HSE06 ΔSCF on r²SCAN+rVV10 geometries run on monoclinic HfO2 (-111) surface after fluorination (18.3 × 10¹⁴ F atoms/cm²), surface Hf atom (bonded to 5 F and 2 O, and to Cl of the adsorbate; 1.0 Å below the adsorbate-free surface's top heavy atom) beside intact adsorbed TaCl5, surface coverage 0.76 nm⁻² (remark: its lab check passed, but had no case like this; the surface is metastable, as it has a lower form; partly dissociated, with a bond stretched by over 18%; a bond of the surface opens; less sure, as electrons probably drifted into a level that the hole pulls down; less sure for a transition metal in a compound) finished: Hf 4f7/2 binding energy shift relative to the substrate peak = 2.01 eV
HSE06 hybrid DFT run on missing O atom near the interface of a HfO2 film on GaN(0001), interface 2, GaN (000-1) (N face)/amorphous HfO2, d = 2.1 Å into the HfO2, site bonded to 3 Hf atoms (remark: one site in one model) finished: total spin magnetisation in charge state 0 = 0.00 Bohr magnetons, d(Hf–Hf), shortest across the vacancy in the 0 charge state = 3.10 Å